Calculated properties

* regular Ga–O bond near the a-SiO2/β-Ga2O3(-201) interface, 0.0 Å into the β-Ga2O3 from interface 1, total charge 0, reaction: Ga-O + HF → Ga-F + H-O: HISS (remark: one path at one site in one model; may include a change elsewhere in the stack; not checked against measurements) energy of the initial state with respect to the neutral site plus free HF 0.15 eV, relative energy of the final state (zero: separated neutral site and HF gas molecule) 0.25 eV
* intact Si–O bond close to the SiO2/polar-face 4H-SiC interface in model 3, 0.2 Å into the amorphous SiO2 from interface 1, the Si face, (0001), of 4H-SiC against SiO2, total charge 0, reaction: Si-O + HF → Si-F + H-O: HISS (remark: one path at one site in one model; not checked against measurements) energy of the initial state with respect to the neutral site plus free HF 0.00 eV, energy of the transition state with respect to the neutral site plus free HF 0.81 eV, relative energy of the final state (zero: separated neutral site and HF gas molecule) -0.86 eV
* regular bond between Al and Sn near the interface of amorphous Al2O3 on (001) SnO, 0.7 Å into the SnO from interface 1, total charge 0, reaction: Al-Sn + HF → Al-F + H-Sn: HISS (remark: one path at one site in one model; may include a change elsewhere in the stack; not checked against measurements) energy of the initial state with respect to the neutral site plus free HF -0.19 eV
* O vacancy close to the Si(001)/Si4O5N2 interface, 1.9 Å into the amorphous Si4O5N2 from interface 1, total charge 0, reaction: Si-Si + HF → Si-F + H-Si: HISS (remark: one path at one site in one model; not checked against measurements) energy of the initial state with respect to the neutral site plus free HF 0.48 eV, energy of the transition state with respect to the neutral site plus free HF 1.28 eV, relative energy of the final state (zero: separated neutral site and HF gas molecule) -1.17 eV
* an O vacancy near the interface of SiO2 on Si0.75Ge0.25(001) strained to Si, 2.0 Å into the amorphous SiO2 from interface 1, total charge 0, reaction: Si-Si + HF → Si-F + H-Si: HSE06 (remark: one path at one site in one model; may include a change elsewhere in the stack; not checked against measurements) energy of the initial state with respect to the neutral site plus free HF -0.01 eV, energy of the transition state with respect to the neutral site plus free HF 1.14 eV, relative energy of the final state (zero: separated neutral site and HF gas molecule) -1.46 eV
* O vacancy near the interface of SiO2 on strain-relaxed Si0.25Ge0.75(001), 0.1 Å into the Si0.25Ge0.75 from interface 1, total charge 0, reaction: Si-Si + HF → Si-F + H-Si: r²SCAN+rVV10 (remark: one path at one site in one model; an end point may not be fully relaxed; the path dips below its start; not checked against measurements) energy of the initial state with respect to the neutral site plus free HF -0.34 eV